Simulation summary

We ran hybrid DFT (HSE06) on orthorhombic RhCu5 (Cmmm, #65) and found that its DOS near EF (about ±0.2 eV) is 0.280 states/eV per atom.

We ran MGGAC on DyRh2Si2 (I4/mmm) and found that its calculated VBM–CBM gap is 0.00 eV.

When orthorhombic Al2Ga2N2PSb (Amm2, #38) is calculated with DFT-PBEsol, the DOS near EF (about ±0.4 eV) is 0.172 states/eV per atom and the ΔH_mix relative to Ga4N2PSb (Amm2) and Al4N2PSb (Amm2) is 7.437 meV per atom.

When an Au-for-Ag substitution in cubic MgY2Ag (Fm-3m, #225) (1-in-8 replacement) is calculated with DFT (r2SCAN), the DOS near EF (about ±0.4 eV) is 0.862 states/eV per atom.

We ran DFT (LDA) on an As-for-S substitution (next to 4 Zn) in rhombohedral Mg3Zn4S2Se5 (R3m, #160) (1-in-6 replacement) and found that its total spin moment ms of the cell is 1 μB and its highest spin moment of any atom is 0.432 μB.

We ran DFT (LDA) on a neutral K monovacancy in trigonal K2BaTa3O9 (P-3m1, #164) (pure-element reservoirs, 30-atom supercell) (remark: doubtful: it includes the strain energy of another functional's geometry) and found that its E_f is 2.76 eV.

We ran hybrid DFT (HSE06) on a neutral Ta monovacancy in monoclinic CsTaI6 (C2/c, #15) (supercell of 32 atoms) and found that its calculated E_LUMO − E_HOMO is 0.000 eV.

When a Pb-for-Mg substitution in tetragonal MgZnGaAl2 (I4mm, #107) (1-in-5 replacement) is calculated with DFT-PBEsol, the DOS near EF (about ±0.4 eV) is 0.261 states/eV per atom.

When a neutral O monovacancy (site 3 of 3) in triclinic Ti4CO5 (P-1, #2) (supercell of 30 atoms) is calculated with hybrid DFT (HSE06), the DOS near EF (about ±0.4 eV) is 0.245 states/eV per atom.

When a neutral Au monovacancy in tetragonal Mg2AuAg (P4/mmm, #123) (supercell of 32 atoms) is calculated with DFT (r2SCAN), the DOS near EF (about ±0.4 eV) is 0.271 states/eV per atom.

We ran DFT-PBEsol on a Sb-for-Ge substitution in trigonal Mg3IrGa3Ge2 (P31m, #157) (1-in-6 replacement) and found that its DOS near EF (about ±0.4 eV) is 0.309 states/eV per atom.

When monoclinic LiPrO2 (P2_1/c, #14) is calculated with MACE-MPA-0 (machine-learned potential), the ΔEf is -2.89 eV atom⁻¹.